According to RPBE at r2SCAN's lattice, As on a lattice site neighboring interstitial C in c-silicon (charge +1, C1 symmetry) has an average distance between the defect C and its 2 neighbouring Si atoms in a supercell of 64 lattice sites sampled at a single k-point of 1.772 Å.
At the RPBE at r2SCAN's lattice level, interstitial C in zinc-blende SiGe [F-43m] (an ordered alloy, charge +1, C2v symmetry) shows an average distance between the defect C and its 2 neighbouring Si atoms in a supercell of 64 lattice sites sampled at a single k-point of 1.832 Å.